formula	symmetry	theory	computed DD-RSH-CAM minimum direct gap minus fundamental gap [eV]
powellite (CaMoO4)	-	DD-RSH-CAM with spin-orbit coupling	0.00
ordered Ga1.5Al0.5O3	P-1	DD-RSH-CAM with spin-orbit coupling	0.02
corundum (Al2O3)	-	DD-RSH-CAM	0.00
InSiTe3	R-3	DD-RSH-CAM with spin-orbit coupling	0.13